Computed values

## CH₂C(C)C(C)CH₂ on O/Ru(0001) at an O precoverage of 11.8 atoms/nm², periodic surface cell of 1.02 square nanometres
rev-vdW-DF2 results
shortest bond from adsorbate C to surface Ru: 2.00 Å
longest C-C bond length within the adsorbate: 1.51 Å